First-principles data

CdZn3S2Te2 [P3m1], (11-20) surface, 4.1 Å film by HISS+SOC → electron affinity 2.86 eV
NaSnF2Br [P21/m], (010) surface, 6.1 Å film by LDA → IP 5.82 eV
ordered Ga$_{0.8}$Al$_{0.2}$As$_{0.6}$Sb$_{0.4}$ [Cm] by r2SCAN+rVV10 → theoretical energy gap between occupied and unoccupied states 0.000 eV
Bi2 La2 P1 Sc2 [I4/mmm] by PET-MAD-S 1.6 (machine-learned potential) (remark: without LO-TO splitting) → highest-frequency Γ mode without LO–TO splitting 471 cm⁻¹
Al1 Cu1 Pt1 [P$\bar{3}$m1], (11$\bar{2}$0) facet, 6.4 Å film by PBEsol → work function Φ 4.95 eV
B1 Pt2 [Fddd], (010) facet, 8.6 Å film by MS1 (remark: doubtful: it includes the strain energy of another functional's geometry) → surface energy γ 1.66 J/m^2
Ag1 Ca1 Sr1 [C2/m], (110) facet, 12.1 Å film by HSE06 (remark: doubtful: it includes the strain energy of another functional's geometry) → surface energy γ 0.56 J/m^2
Cu2 Hg1 S2 Si1 Te2 [Fmm2] by PBEsol → ΔE$_{f}$ -0.22 eV/atom
Mg6NiO8 [Fm-3m] by HSE12 → Poisson's ratio (Voigt–Reuss–Hill average) 0.203, polycrystalline longitudinal elastic wave velocity v$_{l}$ 9.071 km/s, transverse sound velocity v$_{t}$ of the polycrystalline aggregate 5.535 km/s, Debye temperature Θ$_{D}$ from the average sound velocity 858.5 K
La3MnGa3Ge2 [P-62m], (10-10) surface, 18.7 Å film by HSE06 (remark: not the ground state) → theoretical energy gap 0.00 eV
Ag3 Al4 In1 La2 [P$\bar{4}$m2], Cd substituting for Ag (5-fold site), 1 in 12 by HSE03 → N(E) within ~0.4 eV of E$_{F}$ 0.388 states/eV per atom
monoclinic Ga$_{2}$O$_{3}$, Ni substituting for Ga (6-fold site), 25% Ni by PBEsol → net spin magnetization integrated over the cell 1 μB, maximum site-projected spin moment 0.758 μB
Ga1 In8 Pt3 [Pm$\bar{3}$m], (111) facet, 11.1 Å film by rev-vdW-DF2 (remark: doubtful) → N(E) within ~0.2 eV of E$_{F}$ 0.419 states/eV per atom
LiLa2ReO6 [P21/c] by PBEsol → N(E) within ~0.4 eV of E$_{F}$ 0.376 states/eV per atom, spin polarization P close to the Fermi level 76.39 %, maximum site-projected spin moment 0.964 μB
Hf4 N1 O1 [P$\bar{1}$], neutral B interstitial, 36-atom cell, from the pure elements by BEEF-vdW (remark: doubtful: it includes the strain energy of another functional's geometry) → E$_{form}$ -0.25 eV
Cr1 Mn4 Nb5 [P4/mmm] by r2SCAN+rVV10 → magnetization M 0.08 μB per atom
BaGa5 [P6/mmm], (11-20) surface, 9.1 Å film by r²SCAN → average distance from each atom to its closest neighbor 2.791 angstrom, vertical distance between the film's topmost and bottommost nuclei 6.881 angstrom, minimum interatomic distance 2.567 angstrom
Hf2ZrCr2N5 [R-3m], neutral Hf-on-Zr antisite, 40-atom cell by PBEsol → N(E) within ~0.4 eV of E$_{F}$ 0.377 states/eV per atom, spin polarization P close to the Fermi level 9.85 %, net spin magnetization integrated over the cell 19.09 μB, maximum site-projected spin moment 2.155 μB
Mg2Cd3HgS6 [Cm], Bi substituting for S (next to 3 Cd and 1 Mg), 1 in 18 by WC (remark: doubtful: it includes the strain energy of another functional's geometry) → substitution energy E$_{sub}$ 3.23 eV
Nb1 Si6 Ta1 W1 [Fmm2] by mBEEF → theoretical energy gap 0.00 eV
2H-BaNiO3 [P63/mmc], Zn substituting for Ni, 1 in 6 by r²SCAN → substitution energy E$_{sub}$ 1.99 eV
Lu2 Te3 [R$\bar{3}$] by PBEsol → volume per atom 32.3 Å³/atom
F2 O3 Sr2 Ti1 [P4/nmm], (100) facet, 3.8 Å film by HSE06 → electron affinity 1.50 eV
C6 Si5 Sn1 [Pmm2], neutral missing C atom (site 1 of 4), 72-atom cell by N12 (remark: doubtful) → net spin magnetization integrated over the cell 0.158 μB, maximum site-projected spin moment 0.012 μB